r²SCAN predicts that Zr5FePb3 (P63/mcm) has a DOS at EF with SOC of 0.64 per eV per atom.
r2SCAN+rVV10 gives Ba3AcS4 (Cmmm) a DOS at EF with SOC of 0.25 per eV per atom.
r²SCAN gives Ti2Pd2Pt (Cmcm) a DOS at EF with SOC of 0.59 per eV per atom.
r2SCAN+rVV10 predicts that KTlPo2 (I4/mcm) has a DOS at EF with SOC of 0.12 per eV per atom.
r²SCAN predicts that NbVAu (Cm) has a DOS at EF with SOC of 0.73 per eV per atom.
r²SCAN gives YMgSn (I4/mmm) a DOS at EF with SOC of 0.33 per eV per atom.
r²SCAN predicts that U4RhGa12 (Im-3m) has a DOS at EF with SOC of 0.33 per eV per atom.
r²SCAN predicts that BaAgAu2Sn (I-4m2) has a DOS at EF with SOC of 0.40 per eV per atom.